DFT results

r2SCAN+rVV10 run on NaZn4As3 (R-3m, no. 166) finished: ΔEf = -0.3 eV per atom
r2SCAN run on Li3Cr2O5 (C2, no. 5) finished: site magnetic moment (max.) = 2.17 μ_B, saturation magnetization = 0.00 T, magnetic energy difference ΔE = E_other − EFM (lowest-energy other order) = -1 meV per magnetic atom
r2SCAN+U run on NiFeF6 (P4/m, no. 83) finished: ΔEf = -2.2 eV per atom
r2SCAN run on CuAl2PN4 (I-42m) finished: crystal density = 4.26 g/cm3, cohesive energy (E_coh) = 5.21 eV per atom
PBE run on Ba2LuUO6 (P21/c, no. 14) finished: magnetic moment = 0.1 μ_B/atom
rev-vdW-DF2 run on CdInS2Cl (Pmmn, no. 59), spin-unpolarized finished: cell volume per atom = 23 Å^3/atom
r2SCAN run on RbLaOsO4 (P4/nmm, no. 129) finished: cell volume per atom = 15 Å^3/atom
r2SCAN run on UTi6P (Pm-3, no. 200) finished: calculated VBM–CBM gap = 0.0 eV
r2SCAN+D3 with independent particles and HSE06's gap, at 589 nm run on ordered HgI1.5Br0.5 (Pmm2, no. 25), gap: HSE06, wavelength: 589, thickness: 500 finished: optical constant n at 589 nm = 2.57, optical birefringence at 589 nm = 0.168
r2SCAN+rVV10 run on orthorhombic PbCl2 finished: magnetic moment = 0.0 μ_B/atom
HSE06 run on IrVO4 (Cc) finished: calculated VBM–CBM gap = 0.9 eV
PBEsol run on NaAlVO4 (Cmc21) finished: calculated minimum direct energy gap = 0.54 eV